Computed values

## 3C-SiC in F-43m, Al on Si's site next to B on Si's site, 3C polytype, charge 0, Cs symmetry
PBEsol at r2SCAN's lattice results
average B–C bond length over 3 bonds to the defect B: 1.670 Å

## cubic diamond (C), substitutional beryllium impurity complexed with a substitutional boron impurity, charge 0, nearly C3v symmetry
RPBE at r2SCAN's lattice results
average B–C bond length over 3 bonds to the defect B: 1.532 Å
average Be–C bond length over 2 bonds to the defect Be: 1.599 Å